Calculations on TmDy2Cs3Se6 (space group C2/m, no. 12) with r2SCAN+rVV10 yield a hole effective mass along the a axis of 0.54 m₀, a hole effective mass along the b axis of 0.54 m₀ and an effective mass of holes along c* of 4.0 m₀.